Computed values

SG4 predicts that Y2SiC2N6 [C2/m] (remark: doubtful: it includes the strain energy of another functional's geometry) has a formation energy of -0.6 eV/atom. r²SCAN+SOC gives MgPb3SnS5 [R3m] (remark: doubtful: it includes the strain energy of another functional's geometry) a formation energy of -0.7 eV/atom. SOGGA11 predicts that Sr6STeSe4 [C2/m] (remark: doubtful: it includes the strain energy of another functional's geometry) has a formation energy of -1.9 eV/atom. AM05 predicts that ordered In0.5Ga0.5Se [R3m] has a formation energy of -0.4 eV/atom. DFT (PBEsol) gives VInSbF6 [P3] a formation energy of -2.1 eV/atom. WC predicts that ordered HgTe0.75S0.25 [P-43m] has a formation energy of -0.2 eV/atom. r2SCAN meta-GGA predicts that CrHfWN3 [P3m1] has a formation energy of -0.7 eV/atom. optB88-vdW gives NaInTe2 [I-42d] a formation energy of -0.6 eV/atom.